rev-vdW-DF2//r²SCAN+rVV10 gives Ge(OEt)4 adsorbed on α-cristobalite SiO2(101) with 4.9 single silanols per nm² (molecular adsorption, coverage 0.61 nm⁻²) (remark: the same calculation in r2SCAN+rVV10 missed its lab check) an adsorption energy (negative if bound) of -1.14 eV. r²SCAN-D4//ωB97X-D3(BJ) gives gaseous TaClBr (name: bromochlorotantalum) (remark: not checked against measurements; a ground state's spin is unsure) a first vertical ionization energy of 7.96 eV, an adiabatic ionisation potential (AIP) of 7.60 eV, an EA_v of 1.21 eV, an EA_ad of 1.23 eV and a first VDE of the corresponding monoanion of 1.29 eV. ωB97M-V//ωB97X-D3(BJ) gives gaseous AlO(OH) (name: hydroxooxoaluminium) a proportion of Al 3s character in the extra electron's orbital in the optimised anion structure of 42 %, a proportion of O 2p character in the extra electron's orbital in the optimised anion structure of 22 %, a proportion of Al 3p character in the extra electron's orbital in the optimised anion structure of 19 %, a fraction of the excess-electron orbital not spanned by the occupied free-atom shells at the anion equilibrium geometry of 12 % and an rms radius of the anion orbital holding the extra electron after geometry relaxation of 2.0 Å. GGA-PBEsol predicts that a F interstitial defect in diamond-cubic germanium (Fd$\bar{3}$m) (charge state -1) has a separation between the fluorine atom and each of its 4 nearest germanium atoms of 2.43 Å and a F–Ge distance (5th to 10th nearest Ge atoms) of 2.88 Å. transition-state theory on r²SCAN+rVV10 gives the reaction Hf(NMe2)4 → Hf(NMe2)3* + NMe2* (Hf(NMe2)4 = tetrakis(dimethylamido)hafnium) at a full inhibitor layer of bis(dimethylamino)dimethylsilane (bound by SiMe2(NMe2)2 + H* → SiC4H12N* + C2H7N; 1.4 per nm²), less one molecule per cell, on native copper oxide modeled as Cu$_2$O(100) with 5.6 bridging OH nm⁻² (A = 1.43 nm², P = 10 Pa) (remark: not checked against measurements; from a constrained structure, not a true saddle; in the adsorbed product the ligand only bridges to the surface; the product can fall back, so it assumes a further step that takes 1 s; with estimated vibrations) a log10 of the net rate per site in s⁻¹ at 150 °C, ignoring competing reactions of -1.6, a log10 of the net rate per site in s⁻¹ at 250 °C, ignoring competing reactions of -4.8 and a log10 of the net rate per site in s⁻¹ at 350 °C, ignoring competing reactions of -7.0. rev-vdW-DF2//r²SCAN+rVV10 predicts that bare NiAl(110) following iodine adsorption, 13.0 × 10¹⁴ cm⁻² I added (lateral cell area of 0.92 nm²) (remark: a rebuilt layer, which a real surface needn't reach; r2SCAN+rVV10 missed its lab check on level shifts) has an electron work function of 5.05 eV and a ΔWF vs. unmodified surface of 0.16 eV. PBE0-D3(BJ)//ωB97X-D3(BJ) gives the protonolysis reaction SiHCl$_3$(g) + HI(g) → SiCl$_3$I(g) + H$_2$(g) a ΔH$_r$(T = 298 K) of -58.1 kJ mol⁻¹. (RPA+rSE)@PBEsol//r²SCAN+rVV10 gives the reaction HF(g) → HF(surface, split or whole) on 4H-SiC(0001), with one H on each top Si atom, after adsorbing 1.0 HF per nm² (lateral cell area of 0.98 nm²) (remark: r2SCAN+rVV10 missed its lab check on metals; a rebuilt layer, which a real surface needn't reach; on the hexagonally stacked one of this polytype's two terraces) an avg. reaction energy, zero to current coverage of -0.08 eV. rev-vdW-DF2 gives HI* dissociation to H* and I* on the Co/Si-terminated CoSi(100) surface (remark: not checked against measurements) a Δ$_r$E for separately adsorbed species of -1.03 eV. PBE0-D3(BJ) gives the gas-phase reaction Ti(OEt)4 → Ti(OH)(OEt)3 + C2H4 (remark: not checked against measurements) a 298 K reaction enthalpy of 75.9 kJ mol⁻¹ and a molar reaction entropy Δ_rS_m at 298 K and 1 bar of 154 J/(mol K). GGA-PBEsol gives potassium copper sulfide (KCu$_4$S$_3$) (P4/mmm) (r2SCAN-optimized geometry) a v$_F$ (Fermi-surface average) of 2.90 ×10⁵ m/s. CCSD(T)//PBE0-D3(BJ) gives the gas-phase reaction Al(CH3)2Br → Al(CH2)Br + CH4 (remark: not checked against measurements) a ΔH$_r$(T = 298 K) of 277.2 kJ mol⁻¹. RPBE//r²SCAN+rVV10 gives the reaction H(g) + H* → H2(g) (abstraction by a radical) at a surface N atom on H-covered GaN(000$\bar{1}$) surface (three out of four top-layer atoms carry H, 1.05 nm² simulation cell) (remark: not checked against measurements) an adsorption energy before reaction (negative if bound) of 0.07 eV, an energy of the separated products relative to the separated reactants of -0.03 eV, a ΔE$_{rxn}$ from the separated reactants to the adsorbed products, prior to desorption of -0.01 eV and a desorption energy of the gas-phase product of -0.02 eV. r²SCAN gives C on O's site next to interstitial H in monoclinic ZrO2 (P21/c) (in its lowest form at each charge) (remark: not checked against measurements) a relaxation volume of the defect with charge +1, electron chemical potential at the VBM of 2.2 Å³, a relaxation volume in charge state +1 with the Fermi level at the conduction band minimum of 2.3 Å³, a ∂E^f/∂ε$_{biax}$, (001) plane, tensile ε > 0, q = +1, E$_F$ = VBM of -101 meV/% and a first derivative of the defect formation energy with respect to tensile strain, [100] uniaxial stress, q = +1, Fermi level pinned at the top of the valence band of -3 meV/%. PBEsol on HSE06 geometries predicts that Pd on Si's site in diamond cubic Si (Fd-3m) (charge +1, spin 1/2, about C3v symmetry, nucleus: Si with 4 Si at 2.34 to 2.37 Å, 6.1 Å from the atom with the most spin, mean of 3 alike) has a ∫(ρ↑ − ρ↓) dV over the atom's Voronoi cell of 0.031 electrons. r²SCAN+rVV10 gives the reaction O-H* + HfCl4 → O-HfCl3* + HCl on amorphous Ta2O5 with 4.7 OH per nm² (1.27 nm² cell) (remark: one patch of a glass that a learned potential made; the slab has a lower form) a d$_{TS}$(H–Cl) of the bond formed in the reaction of 1.44 Å, a d$_{TS}$(Hf–O) of the bond formed in the reaction of 2.04 Å, an O–H separation at the saddle point for the bond that breaks of 1.37 Å, a Hf–Cl separation at the saddle point for the bond that breaks of 2.89 Å, a lower limit on the imaginary-mode wavenumber at the TS of 369 cm^-1 and a zero-point correction to the TS energy referenced to the separated reactants of -0.10 eV. ωB97M-V//ωB97X-D3(BJ) gives the gas-phase dissociation SiF3Cl⁺ → SiF3 + Cl⁺ (remark: not checked against measurements) a dissociation energy (T = 0 K) of 5.52 eV. GGA-PBEsol predicts that anatase TiO2 with 2 B for Ti and 1 O vacancy in 8 formula units (lowest arrangement found, stress-free, space group P1, the ideal anatase cell's axes a ≤ b) (remark: the same calculation in PBEsol on the r2SCAN+rVV10 structure missed its lab check; the anatase cell is probably only metastable) has an aa component of the electronic dielectric tensor of 5.59, a relative permittivity at optical frequencies for E ∥ b of 5.49 and a high-frequency dielectric constant along c of 4.52. LDA gives PbTiO$_3$ perovskite ((001) film, biaxial ε$_∥$ = 0%, SG Amm2, pc axes a ≤ b) (remark: not checked against measurements) a cell parameter a of 3.923 Å, a b lattice parameter of 3.923 Å, a c-axis lattice constant of 3.871 Å, a V$_{cell}$/Z of 59.58 Å³ and a mean bridging-anion bond angle between neighbouring octahedra of 169.0 °. CCSD(T)//ωB97X-D3(BJ) gives the gas-phase reaction of Ni(OAc) with a free electron to produce Ni and the OAc⁻ anion (remark: not checked against measurements) a thermochemical threshold at 0 K of 1.03 eV. CCSD(T)//ωB97X-D3(BJ) predicts that the CoOBr⁺ (rearranged) + Br + 2e⁻ channel in the electron ionization of gas-phase CoOBr$_2$ (remark: not checked against measurements; some of this molecule's thresholds have a large triples correction) has a thermochemical threshold at 0 K of 11.78 eV. r²SCAN+rVV10 predicts that one Mo adatom on free-standing monolayer 1H-MoS$_2$ with a 21.8° pentagon/heptagon tilt grain boundary (S-S bonded) (at its landing site) has a Bader partial charge of molybdenum of 1.16 e, a shortest Mo-S distance of 2.34 Å and a d$_{min}$(Mo-Mo) of 2.54 Å. PBEsol ΔSCF on r²SCAN+rVV10 geometries predicts that an Al atom (in CH3Al; bonded to C, and to 3 N of the surface) of the adsorbed product of the step N-H* + N-AlMe2* → (N)2AlMe* + CH4 (earlier: AlMe3 monomer binds at N-H and loses Me as CH4) on AlN(10$\bar{1}$0) fully covered with Al-NH$_2$ and N-H groups (one NH$_2$ per top Al, one H per top N) (adsorption density 1.08 nm⁻²) (remark: its lab check passed, but had no case like this; its calibration, in a metal, may not carry over; the product may have lower forms) has a binding energy E$_b$ of the aluminum 2p3/2 level with respect to the vacuum level of the surface without adsorbates (calibrated to one measured line) of 77.39 eV. r²SCAN on r²SCAN+rVV10 geometries gives reacted SiI4 (split into I3Si (on O) and I (with no bond to the surface)) on amorphous Al2O3 with 7.2 OH per nm² (coverage 0.90 per nm²) (remark: one small patch, and a learned potential made the glass; the surface is metastable, as it has a lower form; other products may be lower) an E$_{vac}$(with adsorbate) − E$_{vac}$(without adsorbate) of 0.60 eV. PBEsol on HSE06 geometries gives an O monovacancy in polar orthorhombic hafnia (Pca2$_1$) (charge -1, spin 1/2, on the O site with 4 Hf at a mean 2.18 Å, about C1 symmetry, nucleus: Hf with 6 O at 2.10 to 2.22 Å, 3.31 Å from the atom with the most spin) (remark: the electron may be partly the host's own) a ∫(ρ↑ − ρ↓) dV over the atom's Voronoi cell of 0.172 electrons. DD-RSH-CAM predicts that a Ta-on-Sr substitution in tausonite (STO) (remark: spin-orbit coupling matters here, and is left out; less sure for a partly filled d or f shell) has a (3+/2+) charge transition level above the VBM of 3.80 eV and a (3+/2+) charge transition level below the CBM of 0.47 eV. r²SCAN ΔSCF on r²SCAN+rVV10 geometries gives an O atom (in ClMoO2; bonded to Mo, and to Sn of the surface) of the adsorbed product of the step MoO2Cl2 → MoO2Cl* + Cl* on bare (110) surface of rutile SnO$_2$ (adsorption density 0.78 nm⁻²) (remark: its lab check passed, but had no case like this; the product may have lower forms) an O 1s BE shift from the substrate line (initial-state part only) of 0.61 eV. PBEsol on rescaled r²SCAN geometries gives a free-standing 0.48 nm diameter [110] nanowire of Cu (Fm-3m) (4 atoms per repeat) an electronic density of states at the Fermi energy, N(E$_F$) of 0.278 states/(eV atom). RPBE on r²SCAN+rVV10 geometries predicts that In adatom on a free-standing GaSe monolayer containing a single top-layer Se vacancy (remark: not checked against measurements) has an E$_a$ for penetration of the sheet from above, from the landing site of 2.51 eV and a crossing barrier from the lower face to the upper face, with the landed adatom as initial state of 2.42 eV. PBEsol + transition-state theory with r²SCAN vibrations predicts that the Al vacancy on Al-terminated θ-CuAl2(211) (without reconstruction, thermodynamically most stable termination) (remark: the same calculation in r2SCAN missed its lab check on pure metals' adatoms; this ideal face wouldn't be stable in equilibrium) has a decimal logarithm of the defect diffusivity in cm²/s for surface migration across [$\bar{1}$11] at 300 °C of -7.1, a log₁₀ δD (surface mass transport, cm³/s, 100 °C, across [$\bar{1}$11], stoichiometric) of -23.9, a log₁₀ δD (surface mass transport, cm³/s, 300 °C, across [$\bar{1}$11], stoichiometric) of -18.8 and a log₁₀ δD (surface mass transport, cm³/s, 400 °C, across [$\bar{1}$11], stoichiometric) of -17.4. ωB97X-D3(BJ) predicts that the transition state for the gas-phase abstraction reaction SiH$_2$Cl$_2$ + NH$_2$ → SiHCl$_2$ + NH$_3$ (doublet PES) has a magnitude of the imaginary vibrational frequency of 999 cm^-1, an internuclear distance R(Si–N) of the additional bond between the two reactant fragments of 3.01 Å, a Mayer bond order (MBO) of the additional Si–N bond linking the reactants of 0.14, a Hirshfeld group charge Q of the atoms originating from the first reactant of 0.02 e and a sum of atomic spin populations over the first reactant of 0.32. r²SCAN+rVV10//rev-vdW-DF2 gives the reaction SiI2CH2CHCH2* → SiICH2CHCH2* + I* on Ni/Si-terminated NiSi(111) (remark: the same calculation in rev-vdW-DF2 missed its lab check) a barrier height from the adsorbed reactant to the transition state of 0.12 eV.